First-principles data

formula; symmetry; system; theory; ionization energy [eV]
AgCu₂Al₃O₆; C2/m, No. 12; (100) surface, film thickness 12.9 Å; DFT-PBEsol; 5.59
GaAl₂P₃; -; (010) thin film, approximately 12 Å thick, {110} in cubic notation, with antimony replacing the outermost phosphorus; PBE+D3; 4.17